Computed values

## W3VCN in Imm2, orthorhombic
MACE-MPA-0 (machine-learned potential) results
GH: 92.28 GPa
VRH Young's modulus: 250.3 GPa
Poisson's ratio (Hill): 0.356
polycrystalline longitudinal elastic wave velocity vl: 5.354 km/s
speed of sound (shear waves, polycrystal): 2.532 km/s
ΘD (elastic): 369.6 K

## intermetallic VPd3 in Fmmm, orthorhombic
hybrid DFT (HSE06) results
net spin moment: 0.7 Bohr magnetons per atom

## scandium indium gallium nitride (Sc3In2GaN6) in P2/m, monoclinic
DFT (r2SCAN) results
directionally averaged hole effective mass (harmonic mean): 0.539 m_e
GH: 129.5 GPa
VRH Young's modulus: 320.0 GPa
Poisson's ratio (Hill): 0.235
polycrystalline longitudinal elastic wave velocity vl: 7.775 km/s

## Fr2KAsH2F4 in I4/mmm, tetragonal
DFT (r2SCAN) results
calculated band-gap energy: 2.6 eV

## Mg2SnPbS2Se2 in Cm, monoclinic, uniaxial [001] strain of +1%
PBE0-1/3 results
calculated minimum vertical band gap: 2.936 eV

## lanthanum ruthenium copper carbide (LaRu2Cu2C) in P4/mmm, tetragonal
DFT (r2SCAN) results
crystal density: 8.716 g/cc
average nearest-neighbor distance: 2.279 Å
unit cell dimension a: 4.051 Å
c-axis lattice parameter: 5.573 Å
⟨dNN⟩ (Cu site, 5-fold coordination): 2.538 Å

## Ni2CuIn in P4/mmm
hybrid DFT (HSE06) results
elastic stiffness c33: 193.2 GPa
elastic stiffness c44: 95.06 GPa
Poisson's ratio (Hill): 0.311
polycrystalline longitudinal elastic wave velocity vl: 4.954 km/s
speed of sound (shear waves, polycrystal): 2.595 km/s
ΘD (elastic): 366.9 K

## intermetallic Pt2Zn2Ga in P-3m1, trigonal
DFT (PBEsol) results
DOS within ~0.2 eV of EF: 0.413 states/eV per atom
GH: 37.51 GPa
VRH Young's modulus: 104.0 GPa
elastic stiffness c11: 210.2 GPa
elastic stiffness c12: 125.2 GPa
elastic stiffness c13: 113.7 GPa

## intermetallic NbAg4 in I4/m, tetragonal, (001)-plane biaxial strain: -3%
DFT (LDA) results
calculated band-gap energy: 0.0 eV

## Ba2V2Se2OF2 in I4/mmm, tetragonal, uniaxial [100] strain of -0.75%
hybrid DFT (HSE06) results
remark: not the ground state
calculated band-gap energy: 1.6 eV

## intermetallic SrCa2Cu in P4mm, tetragonal
DFT (r2SCAN) results
E_f: 0.0 eV/atom

## Sn3SeS5 in P3m1, trigonal, (0001)-plane biaxial strain: +1.5%
PET-MAD-S 1.6+D3(BJ) (machine-learned potential) results
wavenumber of the lowest-lying optical phonon at the Brillouin zone centre (negative if imaginary): 23.75 cm⁻¹

## barium silver vanadium sulfide (BaAg2VS4) in I222, orthorhombic
MACE-MPA-0 (machine-learned potential) results
E_f: -0.9 eV/atom

## TaMn4Pt in F-43m
PBEsol+DMFT results
maximum dynamically screened moment of a d shell in the paramagnetic state: 0.662 Bohr magnetons
largest instantaneous d-shell magnetic moment: 2.123 Bohr magnetons
quasiparticle mass renormalisation: 1.808

## ZrGe2O6 in P-31m, +2.25% shear strain between [11-20] and [0001]
hybrid DFT (HSE06) results
calculated minimum vertical band gap: 5.462 eV

## RbKZn2P2 in P-3m1
DFT (PBEsol) results
ΘD (elastic): 318.8 K

## intermetallic Hf2PtPd in Cmmm, orthorhombic
optB88-vdW results
E_f: -0.8 eV/atom

## ZrTi3N4O2 in Amm2, orthorhombic
DFT (r2SCAN) results
E_f: -2.2 eV/atom

## cesium rubidium magnesium hydride (Cs2RbMg3H9) in R-3m, rhombohedral, uniaxial [11-20] strain of -3%
DFT (PBEsol) results
remark: without LO-TO splitting
highest-frequency Γ mode without LO–TO splitting: 1315 cm⁻¹

## Ti3RuCN in Imm2
DFT (PBEsol) results
remark: without LO-TO splitting
highest-frequency Γ mode without LO–TO splitting: 746 cm⁻¹

## intermetallic Ti3MoIr2 in Cmmm, orthorhombic, (001)-plane biaxial strain: +0.5%
DFT (r2SCAN) results
unit cell dimension a: 4.421 Å
b: 13.22 Å
c-axis lattice parameter: 3.089 Å
crystal density: 11.48 g/cc
average nearest-neighbor distance: 2.675 Å
d_min(Ti–first shell): 2.652 Å

## strontium platinum tungsten oxide (SrPtWO6) in P312, trigonal
DFT (PBEsol) results
wavenumber of the lowest-lying optical phonon at the Brillouin zone centre (negative if imaginary): 95.69 cm⁻¹
average high-frequency dielectric constant: 5.232
static refractive index n(0) averaged over directions: 2.287
optical birefringence (extraordinary minus ordinary): -0.614

## barium strontium zinc oxide (BaSrZn2O4) in Pmn21, orthorhombic
SevenNet-0+D3(BJ) (machine-learned potential) results
E_f: -2.1 eV/atom

## intermetallic Ti3TaIn2 in P4/mmm, tetragonal, at 5 GPa
DFT (PBEsol) results
remark: without LO-TO splitting
highest-frequency Γ mode without LO–TO splitting: 262 cm⁻¹